{"compound": "isolated neutral Sr–Hf atom pair", "system": "head-on approach along the lowest potential curve found, at the stated c.m. energy", "method": "scalar-relativistic Hartree-Fock", "remark": "not checked against measurements", "apsis of the collision at 300 eV [Å]": 0.939, "apsis of the collision at 1000 eV [Å]": 0.690, "apsis of the collision at 3000 eV [Å]": 0.510}
{"compound": "reaction Ti(N(CH3)2)Cl* → Ti(N(CH3)2)* + Cl* on Al-terminated Al3Ti(110)", "method": "optB88-vdW//rev-vdW-DF2", "remark": "the same calculation in rev-vdW-DF2 missed its lab check; the program warned about an electronic state; the top lies below the separated reactants or products", "Ea from the adsorbed reactant [eV]": 0.89}
{"compound": "the gas-phase dissociative electron attachment e⁻ + MoH(CO)5 → Mo(CO)5 + H⁻", "method": "ωB97M-V//ωB97X-D3(BJ)", "remark": "not checked against measurements", "reaction threshold energy from thermochemistry at 0 K [eV]": 0.97}
{"compound": "amorphous In-Ga-Zn oxide (In:Ga:Zn = 1:1:2)", "system": "Zn atom (bonded to 4 O at 1.90 to 2.07 Å), defect-free, quenched sample 6", "method": "LAK on r²SCAN geometries", "remark": "such values missed their lab check; a learned potential made the glass", "nuclear quadrupole coupling constant C_Q of ⁶⁷Zn [MHz]": 19.9}
{"compound": "a shorted capacitor of polar (Pca21) Hf0.5Zr0.5O2 (111) between Rh(111) electrodes", "system": "6 cation planes thick, ordered alloy, fcc Rh strained to fit the film, abrupt single-domain model, polarization counted from cubic fluorite, polarized from bottom to top, with one O vacancy just under cation plane 6 from the bottom (by its place in the cubic fluorite), on a site that is threefold in the bulk, one per 45 Å², neutral cell", "method": "PBEsol on r²SCAN+rVV10 geometries", "remark": "not checked against measurements", "formation energy of a vacancy with respect to O2 at 0 K, without correction [eV]": 4.39}
{"compound": "InGaZnO4 with an amorphous structure", "system": "Ga atom (bonded to 4 O; 2.81 Å from the defect) at an O vacancy holding one H (charge -1; as H on metal; the missing O was bonded to 2 In, 1 Ga and 1 Zn; nearest metals In at 1.6 Å, In at 2.0 Å, Zn at 2.2 Å, Ga at 3.3 Å and Ga at 3.4 Å)", "method": "r2SCAN", "remark": "such values missed their lab check; a learned potential made the glass; metals trap two of the electrons, and in HSE06 such forms are almost never as stable as charge +1", "C_Q(⁷¹Ga) [MHz]": 24.5, "quadrupolar asymmetry": 0.57}
{"compound": "gas-phase reaction Fe(cod)(CO)3 → Fe(cod)(CO)2 + CO", "system": "cod: 1,5-cyclooctadiene", "method": "a collision-limit estimate on ωB97M-V//PBE0-D3(BJ)", "remark": "not checked against measurements; unsure, as CCSD(T) disagrees", "log10 of an upper bound on the high-pressure rate constant in s⁻¹ at 200 °C": 8.0, "log10 of an upper bound on the high-pressure rate constant in s⁻¹ at 300 °C": 9.9, "log10 of an upper bound on the high-pressure rate constant in s⁻¹ at 400 °C": 11.2}
{"compound": "hydroxylated monoclinic HfO2(-111), with 2.3 terminal OH and 2.3 bridging OH per nm²", "system": "surface O atom (bonded to 2 H and Hf; accepting an H bond from O, donating an H bond to Se; 0.2 Å above the adsorbate-free surface's top heavy atom) beside reacted H2Se (split into HSe (on Hf) and H (on O)), coverage 0.76 per nm²", "method": "HSE06 ΔSCF on r²SCAN+rVV10 geometries", "remark": "its lab check passed, but had no case like this; other products may be lower", "O 1s binding energy (referenced to the vacuum level of the adsorbate-free surface, calibrated to one measured line) [eV]": 538.64, "O 1s binding energy shift relative to the substrate peak [eV]": 3.44}
{"compound": "m-ZrO2 (space group P21/c) with substitutional Y at 6.25% and Ce at 3.12% of cation sites plus charge-compensating vacancies at 1.56% of O sites", "system": "zero pressure, one Zr29Y2CeO63 SQS", "method": "LDA", "mean static relative permittivity at constant strain": 19.9, "smallest principal component of the clamped static dielectric tensor": 16.9, "ε2^S (static, ε1^S ≤ ε2^S ≤ ε3^S, principal values)": 20.6, "largest eigenvalue of the static dielectric tensor at fixed strain": 22.2}
{"compound": "bare C54-TiSi2(001)", "system": "reaction AcOH → OAc* + H* (by O-H scission, with further changes of bonds; AcOH = acetic acid), 1.57 nm² cell", "method": "RPBE//r²SCAN+rVV10", "remark": "r2SCAN+rVV10 missed its lab check on barriers; includes a rearrangement of the surface; its electronic state is in doubt; other bonds change too; the slab has a lower form", "reaction barrier from the adsorbed state [eV]": 0.88}
{"compound": "Mg-substituted rutile TiO2 (8-f.u. supercell, 1 Mg_Ti, 1 oxygen vacancy)", "system": "most stable configuration found, (001)-oriented film, 0% in-plane biaxial strain, Cm symmetry, axes of the ideal rutile cell, a ≤ b, monodomain, fixed strain, 0 K", "method": "r²SCAN+rVV10 with its own Born charges and ε∞", "remark": "this method missed its lab check; undoped rutile TiO2 comes out much too soft", "zero-frequency relative permittivity along a": 66.2, "static κ along the b axis": 66.2, "total (ionic + electronic) dielectric constant in the c direction": 93.1}
{"compound": "indium(III) phosphide", "system": "phosphorus–indium divacancy (V_P–V_In), charge -1, spin 1/2, about C3v symmetry, nucleus: P with 4 In at 2.53 to 2.61 Å, 2.53 Å from the atom with the most spin, mean of 6 alike", "method": "PBEsol on HSE06 geometries", "remark": "this charge is never the stable one", "Voronoi spin population of the atom [electrons]": 0.019}
{"compound": "electron-induced dipolar dissociation of gaseous IrH3 into H⁻ and IrH2⁺", "method": "r²SCAN-D4//ωB97X-D3(BJ)", "remark": "not checked against measurements", "reaction threshold energy from thermochemistry at 0 K [eV]": 11.33}
{"compound": "SrNi2P2", "space_group": "I4/mmm", "system": "r2SCAN structure", "method": "r²SCAN + Boltzmann transport with a constant mean free path", "remark": "not checked against measurements", "three-axis-averaged transverse orbital Δρ/ρ(0) at Bℓ = 100 T nm (ℓ the mean free path) [%]": 1.1, "three-axis-averaged transverse orbital Δρ/ρ(0) at Bℓ = 1000 T nm (ℓ the mean free path) [%]": 34, "orbital Δρ∥/ρ0 averaged over three axes at Bℓ = 100 T·nm [%]": 0.23, "orbital Δρ∥/ρ0 averaged over three axes at Bℓ = 1000 T·nm [%]": 7.6}
{"compound": "dried amorphous SiO2, with strained, exposed Si and 1.4 free OH per nm²", "system": "reaction O-H* + SiMe3(NMe2) → O-SiMe3* + HNMe2 (first ligand exchange), 1.45 nm² surface cell", "method": "RPBE//r²SCAN+rVV10", "remark": "r2SCAN+rVV10 missed its lab check on barriers; a more strongly bound state lies off this path; one patch of a glass that a learned potential made", "energy barrier measured from the adsorbed state [eV]": 0.55, "maximum uphill energy along the full pathway through desorption, from any state to any later one [eV]": 0.76}
{"compound": "gaseous GeFI3", "system": "name: fluorotriiodogermane", "method": "binary-encounter-Bethe (BEB) theory on Hartree-Fock orbitals with an ωB97M-V threshold", "remark": "not checked against measurements", "total electron-impact ionization cross section at 70 eV [Å²]": 17.8, "total electron-impact ionization cross section at 100 eV [Å²]": 16.5, "total electron-impact ionization cross section at 200 eV [Å²]": 12.3, "total electron-impact ionization cross section at 500 eV [Å²]": 6.94, "total electron-impact ionization cross section at 1000 eV [Å²]": 4.13}